We ran PET-OMat-S (machine-learned potential) on C1 Mn2 (P63/mmc) (with the lattice vectors of Mn2N) and found that its bulk elastic modulus is 287 GPa.

We ran PBEsol on LaYScAlO6 (R3) (+1.6% biaxial strain in the (0001) plane) and found that its elastic strain energy is 6.939 meV per atom and its average in-plane stress (tensile positive) is 6.160 GPa.

When Cd2 O8 Ru3 (C2/m) is calculated with PBEsol, the atomic volume is 12.0 Å3/atom.

When PdIn (Pm-3m) (+1.5% biaxial strain in the (111) plane) is calculated with vdW-DF-cx (remark: doubtful), the elastic strain energy is 4.221 meV per atom.

We ran PBEsol on As4 Au1 Hf2 (P-4m2) and found that its heat of formation is -0.62 eV atom⁻¹.

We ran MACE-MPA-0 (machine-learned potential) on C2 Hf7 N2 Zr1 (Pmm2) (remark: without LO-TO splitting) and found that its highest optical phonon frequency at Γ is 519 cm-1.

When C4 Mn1 N1 S5 (C2/c) is calculated with LDA, the electron effective mass m* is 2.09 m0.

We ran r2SCAN on Ni4 V3 (I4/mmm) and found that its atomic volume is 11.6 Å3/atom.

When Br1 Cl5 Cs2 Ru1 (I4mm) is calculated with HSE06, the net spin moment is 0.22 μ_B/atom.

We ran r²SCANh on As4 Ge1 Mg1 Si1 Zn1 (I-4) (uniaxial strain ∥ [110]: +2.4%) and found that its calculated band-gap energy is 1.67 eV.

We ran SevenNet-0 (machine-learned potential) on Ge2 In2 S7 (Fd-3m) and found that its heat of formation is -0.22 eV atom⁻¹.

We ran SevenNet-l3i5 (machine-learned potential) on Al4 Cu5 Ru1 (P3m1) and found that its bulk elastic modulus is 130 GPa.

We ran HSE06 on Mg3 Pb3 Se5 Te1 (P3m1) and found that its calculated minimum direct band gap is 1.757 eV and its directional harmonic mean hole mass ⟨1/mh*⟩⁻¹ is 0.899 m0.

We ran PBEsol on Ga1 Gd4 Hg2 Pt1 (Pmmm) (-2.25% strain along [010], no Poisson relaxation) and found that its mean nearest-neighbor separation is 3.053 Å, its shortest Gd–X distance (X in the first shell) is 3.004 Å and its maximum distance from Gd to its first-shell neighbors is 3.602 Å.

When Y2HfCu6 (P6/mmm) is calculated with r2SCAN, the D_calc is 8.016 g/cm3, the mean nearest-neighbor separation is 2.567 Å, the lattice parameter a is 7.255 Å, the lattice parameter c is 3.352 Å and the mean bond length between the Hf site and its 12 nearest neighbours is 2.911 Å.

We ran PBEsol on Al6 As7 Bi1 In2 (P3m1) and found that its DOS within ~0.4 eV of EF is 0.158 states/eV per atom.